Task: estimate the r2SCAN with HSE06 band edges result for Cu on Al's site in AgCuAl2S4 [I-42m].
Answer: E(+2/0) - E$_{VBM}$ 0.19 eV, E$_{CBM}$ - E(+2/0) 2.39 eV, E(0/-1) - E$_{VBM}$ 0.31 eV, E$_{CBM}$ - E(0/-1) 2.26 eV, E(-1/-2) - E$_{VBM}$ 1.59 eV and E$_{CBM}$ - E(-1/-2) 0.98 eV

Q: What does DFT-HSE06 give for Cd vacancy in TlCd(NO2)3 [R3]?
A: The E(-1/-2) - E$_{VBM}$ is 1.30 eV and the E$_{CBM}$ - E(-1/-2) is 2.55 eV.

Q: What does DFT-HSE06 give for the F$_\text{Se}$ defect in cubic Cd$_{4}$TeSe$_{3}$ [No. 215] (remark: further charges may be stable)?
A: The E(+1/0) - E$_{VBM}$ is 1.41 eV and the E$_{CBM}$ - E(+1/0) is 0.01 eV.

Q: What does DFT-HSE06 give for Sb on Ge's site in Ge7Si9 [Pm] (site 1a at 0.63 0 0.63) (remark: further charges may be stable)?
A: The E(+1/0) - E$_{VBM}$ is 0.96 eV and the E$_{CBM}$ - E(+1/0) is 0.03 eV.

Q: What does DFT-r2SCAN give for the (110) surface of cubic V$_{3}$Co$_{20}$B$_{6}$ [No. 225] (V$_{3}$Co$_{6}$B$_{2}$ termination above Co and, on the other side, Co termination above 4 Co)?
A: The surface energy averaged over both terminations is 2.82 J/m^2 and the half the trace of the mean surface stress tensor (tensile positive) is 1.7 N/m.

Q: What does DFT-r2SCAN give for the (011) surface of AgInSbS4 [Imma] (ending in half a plane of In over Ag)?
A: The azimuthally averaged tensile surface stress is 0.2 N/m.

In the lab, SiO2 (phase not stated) shows an electron affinity of 0.9 eV.
Task: estimate the DFT-r2SCAN result for the (110) surface of monoclinic silicon(IV) oxide [No. 9] (O termination above Si, from the bulk band edges).
Answer: EA 3.4 eV

Task: estimate the r2SCAN+rVV10 result for the (10$\bar{1}$) surface of monoclinic Sr$_{2}$ZnBiP [No. 11] (Bi termination above Sr).
Answer: azimuthally averaged tensile surface stress -0.6 N/m

Task: estimate the r2SCAN with HSE06 band edges result for the Vac$_\text{O}$ defect in cubic ceric oxide (optimal growth conditions for forming the defect) (remark: further charges may be stable).
Answer: formation energy with the Fermi level at midgap -1.73 eV

Q: What does r2SCAN with HSE06 band edges give for La on Sr's site in scheelite-type SrMoO4 [I41/a] (remark: further charges may be stable)?
A: The emission FWHM at 300 K for hole capture in charge state 0 is 0.69 eV.

Task: estimate the r2SCAN+rVV10 with HSE06 band edges result for interstitial Se in HgZnSe2 [I-42d].
Answer: ZPL of the conduction-band-to-defect transition (initial charge state +1) 0.60 eV and Franck-Condon shift d$_{FC}$ for capture of an electron by a center of charge +1 0.34 eV

Task: estimate the DFT-r2SCAN result for a self-trapped hole in K2NiF4-type Ca2GeO4 [I4/mmm].
Answer: stabilisation energy of the self-trapped state 0.52 eV, level energy relative to the VBM (E − E$_{VBM}$) 1.98 eV, structural distortion energy ΔE$_{dist}$ 1.46 eV and barrier height for site-to-site hopping 0.06 eV

Q: What does DFT-r2SCAN give for the (110) surface of weberite-type La$_{3}$NbO$_{7}$ [No. 62] (half a layer of O termination above O, O, 2 O, 2 O, 2 La, La$_{2}$Nb$_{2}$, 2 La, 2 O, 2 O, O, O, 2 O and O)?
A: The outward shift δz of outer O atoms with respect to mid-slab is -0.17 Å.

Q: What does r2SCAN+rVV10 give for trigonal GeAs$_{4}$Te$_{7}$ [No. 164]?
A: The volume per atom is 28 A^3/atom.

Task: estimate the DFT-r2SCAN result for the (10$\bar{1}$) surface of monoclinic Hf$_{6}$N$_{5}$ [No. 12] (Hf$_{6}$N$_{5}$ termination above Hf$_{6}$N$_{5}$).
Answer: WF 2.7 eV

Q: What does DFT-r2SCAN give for the (10-10) surface of NiAs-type FeSb [P63/mmc] (ending in Sb over 2 Fe)?
A: The γ$_{surf}$ is 0.9 J/m^2.

Q: What does r2SCAN with HSE06 band edges give for the Fe$_\text{Cu}$ defect in tetragonal BaCu$_{2}$O$_{2}$ [No. 141]?
A: The emission FWHM at 300 K for hole capture in charge state 0 is 0.32 eV.

Task: estimate the r2SCAN with HSE06 band edges result for the Vac$_\text{Ta}$ defect in monoclinic Li$_{5}$TaO$_{5}$ [No. 12] (remark: further charges may be stable).
Answer: E(-4/-5) - E$_{VBM}$ 3.79 eV and E$_{CBM}$ - E(-4/-5) 1.58 eV

Q: What does r2SCAN with HSE06 band edges give for the S$_\text{i}$ defect in chalcopyrite copper aluminium disulphide [No. 122] (remark: further charges may be stable)?
A: The N$_{unpaired}$ (q = 0) is 0.00, the N$_{unpaired}$ (q = -1) is 1 and the N$_{unpaired}$ (q = -2) is 0.00.

Task: estimate the DFT-HSE06 result for the (10$\bar{1}$) surface of monoclinic MnGe$_{2}$F$_{6}$ [No. 14] (F termination above F and F, from the bulk band edges).
Answer: IP 7.0 eV

Task: estimate the r2SCAN+rVV10 result for the (013) surface of triclinic (O$_{2}$)PdF$_{5}$ [No. 1] (O2F (out of (O2)PdF5) termination above O2PdF4 (out of (O2)PdF5) and (O2)PdF5) (remark: The work function lies outside the usual range, so it may be wrong).
Answer: WF 7.7 eV

Task: estimate the r2SCAN with HSE06 band edges result for F on S's site in GeS2 [I-42d].
Answer: ZPL of the conduction-band-to-defect transition (initial charge state +1) 1.89 eV, Franck-Condon shift d$_{FC}$ for capture of an electron by a center of charge +1 1.16 eV, mean energy of the phonons coupled to electron capture by a center of charge +1 20 meV, lower limit of the Huang-Rhys parameter for electron capture at q = +1 58.7, classical barrier for nonradiative electron capture in the +1 charge state 0.11 eV and emission maximum assuming radiative electron capture by a center of charge +1 0.72 eV

Task: estimate the r2SCAN+rVV10 result for a neutral C vacancy in C14H8Cu2N6O [C2/c] (site 8f at 0.24 0.24 0.17, C-rich).
Answer: E$_{form}$ 0.5 eV

Task: estimate the PBE0 result for Cl on O's site next to Cu on Zn's site in wurtzite ZnO [P63mc].
Answer: E(+1/0) - E$_{VBM}$ 2.43 eV